Simulation summary

Within r²SCAN, PbZrS3 in Pnma is found to have an enthalpy of formation of -1.36 eV per atom. Within r2SCAN+D4, AlGeTe$_3$ in No. 162 is found to have an area-normalized exfoliation energy of 14.1 meV Å⁻² and an E$_{exf}$ (no vdW term) of 3.36 meV Å⁻². a (11$\bar{3}$)-oriented double perovskite IrCoLa$_2$O$_6$ surface was studied in r²SCAN, where its workfunction equals 4.38 eV. Within r2SCAN+rVV10, a (001)-oriented Bi$_2$Ag$_2$La surface in No. 129 is found to have a workfunction of 3.74 eV. Ca3GaAs3 in Pnma was studied in r2SCAN+rVV10, where its D$_{calc}$ equals 4.07 g/cc, its E$_{compound}$ − E$_{competing}$ phases equals -21 meV per atom and its cohesive energy per atom equals 3.91 eV per atom. In experiments on Ca3GaAs3 (Pnma), the density is 4.02 g/cm³ (orthorhombic, calculated from X-ray cell). thallium hexachlorostannate in No. 225 was studied in HSE06+D3, where its enthalpy of formation equals -1.26 eV per atom. AlFe$_{14}$Ge in No. 65 was studied in r²SCAN, where its largest local moment equals 2.85 Bohr magnetons, its magnetisation μ$_{0M}$ equals 2.19 T, its magnitude of the spin polarization at the Fermi level equals 34 % and its energy of the lowest non-ferromagnetic order relative to the ferromagnetic state equals 48 meV per magnetic atom. LiGeSbSe$_3$ in No. 156 was studied in r2SCAN+rVV10, where its cell volume per atom equals 22.8 Å³ per atom. Within r²SCAN, a neutral C vacancy in NbTa$_2$Ti$_2$C$_5$ in No. 160 (C-rich) is found to have an E$_{form}$ of 0.17 eV. Mn$_{24}$Si$_8$O$_{32}$ClF$_{15}$ in No. 1 was studied in r2SCAN+U, where its bulk modulus B equals 114 GPa. Within r²SCAN, a neutral O vacancy in Al$_4$B$_6$O$_{15}$ in No. 146 is found to have a M$_{tot}$(with vacancy) − M$_{tot}$(pristine) of 0.00 Bohr magnetons. Within the study of a defect (r2SCAN, against HSE06's band edges, with one trapped carrier's self-interaction removed), interstitial Al in Mg2Ti3O8 in P63mc is found to have a defect formation energy at mid-gap under the most favorable growth conditions of -3.83 eV and an interstitial formation energy at mid-gap (elemental reference) of -6.35 eV. Within r2SCAN+U, VMo31O48 in R3 is found to have a net magnetization of 0.01 μ_B/atom. Sc$_2$LiO$_3$ in No. 12 was studied in r²SCAN, where its enthalpy of formation equals -3.18 eV per atom. Within r²SCAN, a (10$\bar{1}$0)-oriented Y$_2$Ge surface in No. 189 is found to have a workfunction of 3.02 eV. Within r²SCAN, O in an interstitial position in α-nickel sulphide (remark: may include the filling of a band, for that concentration alone, with a doubt in its output, with the framework broken) is found to have a binding energy of a single interstitial O atom of -2.77 eV. Within r²SCAN, a (130)-oriented In$_3$Rh$_4$Nd$_2$ surface in No. 64 is found to have a workfunction of 3.80 eV. Within r2SCAN+rVV10, LiI·H$_2$O in No. 51 is found to have an enthalpy of formation of -1.24 eV per atom. In the lab, LiI(H2O) (phase not stated) shows a formation enthalpy of -141.4 kcal/mol (single crystal). Within r²SCAN, OsNi$_{23}$Co$_8$ in No. 123 is found to have a net magnetization of 1.03 μ_B/atom. Ir$_3$Ru$_4$ in No. 176 was studied in r²SCAN, where its enthalpy of formation equals -0.04 eV per atom. Within HSE06+D3, chalcopyrite CdSiSb$_2$ is found to have a net magnetization of 0.00 μ_B/atom. pyrochlore Mn$_2$Y$_2$O$_7$ was studied in r2SCAN+rVV10, where its energy lowering from the most stable collinear to a non-collinear spin structure equals 0.0 meV per magnetic atom, its energy gain of noncollinear order at fixed geometry equals 0.0 meV per magnetic atom, its noncoplanar stabilization energy relative to the most stable coplanar or collinear spin configuration equals 0.0 meV per magnetic atom, its E(trial's own order) − E(lowest order found, collinear or not) equals 0.0 meV per magnetic atom, its net magnetization per magnetic atom after relaxation of the spin directions equals 3.00 Bohr magnetons and its net magnetization μ₀M with unconstrained spin directions equals 0.58 T. Within r2SCAN+U, MoWMg$_2$O$_6$ in No. 1 is found to have a bulk modulus B of 184 GPa. ordered Mg$_{0.5}$Zn$_{0.5}$Se in No. 31 was studied in the Wannier-Mott model (on r2SCAN's masses and permittivity) (remark: by the Wannier-Mott model), where its computed excitonic binding energy entering the optical bandgap equals 0.06 eV.